Simulation summary

DFT (PBE) predicts that Bi3AlO6 [R3, rhombohedral] has a volume of 14.6 Å³ per atom.
SevenNet-l3i5 (machine-learned potential) predicts that paraelectric hexagonal YGaO3 (remark: without LO-TO splitting) has a top optical phonon of 661 cm⁻¹.
DFT (PBE) predicts that LaLuAl2O6 [R32, rhombohedral] has a volume of 10.7 Å³ per atom.
DFT (PBEsol) predicts that NaCl-type sodium bromide (+4.5% (001) biaxial strain, out-of-plane dimension fixed) has an energy relative to the unstrained cell of 15.06 meV/atom and a mean in-plane stress, positive in tension of 1.790 GPa.
PBE+D3(BJ) predicts that ordered WS1.5Se0.5 [Cm, monoclinic] has a calculated smallest direct gap of 1.518 eV.
PBE+D4 gives ordered Ga0.8Al0.2P0.4As0.6 [R3m, rhombohedral] (-2.25% biaxial strain parallel to (0001)) an energy relative to the unstrained cell of 12.29 meV/atom and a mean in-plane stress, positive in tension of -4.235 GPa.
PET-OMAD-S (machine-learned potential) predicts that YScInN3 [P3m1] has a shear modulus (Hill average) of 98.15 GPa, a Young's modulus (Hill average) of 248.4 GPa, an elastic constant C11 of 334.9 GPa, an elastic constant C12 of 109.6 GPa, an elastic constant C13 of 93.57 GPa and an elastic constant C33 of 325.0 GPa.
vdW-DF-C09 predicts that magnesium tin nitride (MgSnN2) [P3m1, trigonal] has a lowest optical phonon at the zone centre (negative if imaginary) of 118.5 cm⁻¹.